DFT results

Crystal & Symmetry & System & Method & Remark & Result \\
\hline
Sc3Pd2Ga3Si & P-62m & - & TM & doubtful & density of states within about 0.2 eV of the Fermi level 0.369 states/eV per atom \\
Ba2Nb2O7 & C2/m & +3% uniaxial strain along [010] & r2SCAN & - & lowest optical phonon at the zone centre (negative if imaginary) 54.40 cm⁻¹; mean electronic relative permittivity 3.094; long-wavelength refractive index (mean over directions) 1.759 \\
Ca3Sc2O7 & I4/mmm & - & HSE06 & - & theoretical band gap 0.00 eV \\
BiTeF & P63mc & +2% biaxial strain in the (0001) plane & HSE06 & - & theoretical smallest direct gap 1.913 eV; energy relative to the unstrained cell 5.496 meV/atom; mean in-plane stress, positive in tension 1.492 GPa \\